r2SCAN predicts that garnet-type Ca₃Ge₃O₁₂Sc₂ (at a temperature of 600 K) has a lattice thermal conductivity of 3.2 W/m·K, a κL at 100 nm grain size of 2.6 W/m·K and a lattice thermal diffusivity αL of 1.0 mm²/s.
r2SCAN with HSE06 band edges predicts that sulfur-site fluorine (FS) in N₂S₃Y₄ (space group Pnnm) (Wyckoff site 4g, x = 0.3, y = 0.8, z = 0, growth conditions minimizing the defect's E_form) (remark: further charges may be stable) has a charge-state +1 formation energy (EF at the VB maximum) of -0.87 eV and a charge-state 0 formation energy (EF at the VB maximum) of 1.21 eV.